DFT results

Formula	Symmetry	System	Theory	Remark	Result
Pt7Cu	Fm-3m	-	MS2	-	near-Fermi-level density of states (DOS, window half-width ≈ 0.2 eV) 1.190 states/eV per atom
Ba3In2Zn	#123	at the lattice parameters of Ba3Mg2Zn	LDA	-	near-Fermi-level density of states (DOS, window half-width ≈ 0.2 eV) 0.886 states/eV per atom
LaRhSi3	I4mm	-	HSE06	-	near-Fermi-level density of states (DOS, window half-width ≈ 0.2 eV) 0.277 states/eV per atom
Al4P3Sb	#160	[0001] axis strained uniaxially by +1.2%	PBEsol	-	near-Fermi-level density of states (DOS, window half-width ≈ 0.2 eV) 0.062 states/eV per atom; energy difference ΔE with respect to the unstrained lattice 1.272 meV per atom; stress along the uniaxial loading direction (positive for tension) 1.527 GPa
HfTiMo2Si4	#6	-	LDA+SOC	-	near-Fermi-level density of states (DOS, window half-width ≈ 0.2 eV) 0.500 states/eV per atom
FePt2Hg	#123	-	r2SCAN+rVV10	-	near-Fermi-level density of states (DOS, window half-width ≈ 0.2 eV) 0.458 states/eV per atom; average electron speed at the Fermi level 5.401 10⁵ m/s; spin polarization around the Fermi energy -55.74 %; largest atomic spin magnetic moment 3.461 Bohr magnetons
MnPt5	#65	-	HSE06	-	near-Fermi-level density of states (DOS, window half-width ≈ 0.2 eV) 0.453 states/eV per atom; spin polarization around the Fermi energy 10.84 %; largest atomic spin magnetic moment 4.353 Bohr magnetons
W2B	I4/mcm	+1.5% uniaxial strain along [100]	r2SCAN	-	near-Fermi-level density of states (DOS, window half-width ≈ 0.2 eV) 0.543 states/eV per atom; energy difference ΔE with respect to the unstrained lattice 3.795 meV per atom; stress along the uniaxial loading direction (positive for tension) 6.484 GPa
LaCoNiAs2	#119	[001] axis strained uniaxially by -2%	r2SCAN	doubtful: it relaxed to a cell whose proportions differ from the given one's by over 8%	near-Fermi-level density of states (DOS, window half-width ≈ 0.2 eV) 0.446 states/eV per atom; spin polarization around the Fermi energy -1.83 %; largest atomic spin magnetic moment 1.427 Bohr magnetons; energy difference ΔE with respect to the unstrained lattice 1.250 meV per atom; stress along the uniaxial loading direction (positive for tension) -1.194 GPa
BaCu3Si	#160	-	BEEF-vdW	-	near-Fermi-level density of states (DOS, window half-width ≈ 0.2 eV) 0.329 states/eV per atom
Ga3NPSb	#156	under 8 GPa	HSE06	doubtful	near-Fermi-level density of states (DOS, window half-width ≈ 0.2 eV) 0.079 states/eV per atom
RuPt	P4/mmm	-	v2-sregTM	-	near-Fermi-level density of states (DOS, window half-width ≈ 0.2 eV) 1.406 states/eV per atom; average electron speed at the Fermi level 4.827 10⁵ m/s